Simulation summary

At the PBEsol ΔSCF on r²SCAN+rVV10 geometries level, a C atom (in a molecule with no bond to the surface; bonded to 3 H and C; one of 4 alike) of intact adsorbed Hf(NEtMe)4 on α-cristobalite SiO2(101) with 2.4 OSiMe3 and 2.4 OH per nm² (coverage 0.61 per nm²) (remark: not checked against measurements; one of several forms of this termination) shows a C 1s core-level shift vs. C bound to 3 H and another C in gas-phase TEMAH of -0.83 eV.